{"formula": "BiCaO₃", "sg": "R3̄", "xc": "r²SCAN", "mean Bader charge (Ca) [e]": 1.60, "mean Bader charge (Bi) [e]": 2.16, "mean Bader charge (O) [e]": -1.25}
{"formula": "Hf5ZrN6", "sg": "C2/m", "xc": "r²SCAN", "mean Bader charge (Hf) [e]": 2.05, "mean Bader charge (Zr) [e]": 1.83, "mean Bader charge (N) [e]": -2.02}
{"formula": "V3Sb2S6", "sg": "P63/mcm", "xc": "r²SCAN", "mean Bader charge (V) [e]": 1.45, "mean Bader charge (Sb) [e]": 0.50, "mean Bader charge (S) [e]": -0.89}
{"formula": "Cu₃F₇Na", "sg": "C2/c", "xc": "r²SCAN+U", "mean Bader charge (Na) [e]": 0.92, "mean Bader charge (Cu) [e]": 1.43, "mean Bader charge (F) [e]": -0.75}
{"formula": "BaIn₇Mg₅", "sg": "Imm2", "xc": "r²SCAN", "mean Bader charge (Ba) [e]": 1.15, "mean Bader charge (Mg) [e]": 1.36, "mean Bader charge (In) [e]": -1.14}
{"formula": "Na4GaCr3O8", "sg": "R-3m", "xc": "r²SCAN+U", "mean Bader charge (Na) [e]": 0.86, "mean Bader charge (Ga) [e]": 1.94, "mean Bader charge (Cr) [e]": 1.82, "mean Bader charge (O) [e]": -1.36}
{"formula": "C₁₁H₁₅AgCl₂N₂O₆S", "sg": "P2₁", "xc": "r²SCAN+rVV10", "mean Bader charge (Ag) [e]": 0.64, "mean Bader charge (C) [e]": 0.14, "mean Bader charge (O) [e]": -1.33, "mean Bader charge (N) [e]": -1.30, "mean Bader charge (H) [e]": 0.36, "mean Bader charge (S) [e]": 3.42}
{"formula": "AlBa₂Cu", "sg": "Amm2", "xc": "r²SCAN", "mean Bader charge (Ba) [e]": 1.02, "mean Bader charge (Cu) [e]": -1.71, "mean Bader charge (Al) [e]": -0.32}
{"formula": "Co₂Sb₂VY", "sg": "Pmn2₁", "xc": "r²SCAN", "mean Bader charge (Y) [e]": 1.59, "mean Bader charge (V) [e]": 1.08, "mean Bader charge (Co) [e]": -0.77, "mean Bader charge (Sb) [e]": -0.56}
{"formula": "ErZnSn2", "sg": "P4/nmm", "xc": "r²SCAN", "mean Bader charge (Er) [e]": 1.46, "mean Bader charge (Zn) [e]": -0.19, "mean Bader charge (Sn) [e]": -0.63}
{"formula": "Mg₂Pt₉V", "sg": "P4/mmm", "xc": "r²SCAN", "mean Bader charge (Mg) [e]": 1.66, "mean Bader charge (V) [e]": 1.45, "mean Bader charge (Pt) [e]": -0.53}
{"formula": "Li₄NpS₈U₃", "sg": "R3̄m", "xc": "r²SCAN", "mean Bader charge (Li) [e]": 0.91, "mean Bader charge (U) [e]": 1.89, "mean Bader charge (Np) [e]": 1.79, "mean Bader charge (S) [e]": -1.39}
{"formula": "Sr4GeP", "sg": "P4/mmm", "xc": "r²SCAN", "mean Bader charge (Sr) [e]": 1.28, "mean Bader charge (Ge) [e]": -2.77, "mean Bader charge (P) [e]": -2.33}
{"formula": "LiTl", "sg": "Cmce", "xc": "r²SCAN", "mean Bader charge (Li) [e]": 0.86, "mean Bader charge (Tl) [e]": -0.86}
{"formula": "Cu₃K₃P₂", "sg": "R3̄m", "xc": "r²SCAN", "mean Bader charge (K) [e]": 0.76, "mean Bader charge (Cu) [e]": 0.00, "mean Bader charge (P) [e]": -1.14}
{"formula": "Br₄IInSn", "sg": "C2/m", "xc": "r²SCAN+rVV10", "mean Bader charge (In) [e]": 1.45, "mean Bader charge (Sn) [e]": 1.10, "mean Bader charge (I) [e]": -0.42, "mean Bader charge (Br) [e]": -0.53}
{"formula": "Al₂CaZn₁₀", "sg": "Fmmm", "xc": "r²SCAN", "mean Bader charge (Ca) [e]": 1.34, "mean Bader charge (Zn) [e]": -0.27, "mean Bader charge (Al) [e]": 0.68}
{"formula": "As₂BNi₆", "sg": "P6̄2m", "xc": "r²SCAN", "mean Bader charge (Ni) [e]": 0.14, "mean Bader charge (B) [e]": -0.28, "mean Bader charge (As) [e]": -0.27}
{"formula": "NiO₆Sb₂", "sg": "P4₂/mnm", "xc": "r²SCAN+U", "mean Bader charge (Ni) [e]": 1.40, "mean Bader charge (Sb) [e]": 3.11, "mean Bader charge (O) [e]": -1.27}
{"formula": "Ba₄I₂SnTe", "sg": "P2/m", "xc": "r²SCAN+rVV10", "mean Bader charge (Ba) [e]": 1.31, "mean Bader charge (Sn) [e]": -2.09, "mean Bader charge (Te) [e]": -1.44, "mean Bader charge (I) [e]": -0.86}
{"formula": "FeNpO4", "sg": "P21/c", "xc": "r²SCAN+U", "mean Bader charge (Fe) [e]": 1.58, "mean Bader charge (Np) [e]": 2.85, "mean Bader charge (O) [e]": -1.11}
{"formula": "Co3Pt", "sg": "Pmmn", "xc": "r²SCAN", "mean Bader charge (Co) [e]": 0.30, "mean Bader charge (Pt) [e]": -0.90}
{"formula": "Rb4Au6Se3S2", "sg": "P31m", "xc": "r²SCAN+rVV10", "mean Bader charge (Rb) [e]": 0.82, "mean Bader charge (Au) [e]": -0.08, "mean Bader charge (Se) [e]": -0.59, "mean Bader charge (S) [e]": -0.51}
{"formula": "C₁₈H₁₃Cl₂NO₃", "sg": "P1̄", "xc": "r²SCAN+rVV10", "mean Bader charge (C) [e]": 0.24, "mean Bader charge (H) [e]": 0.07, "mean Bader charge (O) [e]": -1.17, "mean Bader charge (N) [e]": -1.24, "mean Bader charge (Cl) [e]": -0.23}